compound & case & theory & remark & thermodynamic charge transition level ε(-1/-2) referenced to the In0.5Ga0.5As valence band maximum [eV] & thermodynamic transition level (-1/-2), energy below the conduction band edge of In0.5Ga0.5As [eV] & thermodynamic charge-state transition energy (-1/-2) measured from the valence band top of amorphous Al2O3 [eV] & E_CBM(a-Al2O3) − ε(-1/-2) [eV] \\
\hline
O_i in the interface region of Al2O3 on As-terminated In0.5Ga0.5As(001) & 3.1 Å into the In0.5Ga0.5As from interface 1, the upper As-terminated (001) face of In0.5Ga0.5As against Al2O3, bonded to 1 As + 1 Ga at charge 0, bonded to 1 Al + 1 Ga at charge -2 & DFT-HSE06 & one site in one model; a metastable level; not converged with the cell's size; its depth differs with its charge; this method missed its lab check & 0.47 & 0.05 & 4.54 & 0.90 \\